{"formula": "bare Co(0001) versus methylated amorphous SiO₂ (a model of SiOCH), with 2.8 Si-CH₃ and 1.4 OH per nm²", "case": "initial uptake of bis(ethylcyclopentadienyl)ruthenium after the inhibitor 3-hexyne (100 Pa; a full layer wherever it stays), 10 Pa precursor partial pressure", "xc": "transition-state theory on optB88-vdW//r2SCAN+rVV10 (no better than guessing on published processes)", "remark": "r2SCAN+rVV10 missed its lab check on sticking probabilities; first steps on ideal surfaces, not a film's selectivity; one patch of a glass that a learned potential made; the limits are for a further step that takes 1 s or no time; the slab may have a lower form; this approach missed its lab check on selectivity; uptake on Co(0001) is rough; uptake on SiOCH may be too high", "lower limit of log10 of the uptake rate on Co(0001) over that on SiOCH (150 °C)": -5.3, "upper limit of log10 of the uptake rate on Co(0001) over that on SiOCH (150 °C)": -1.6}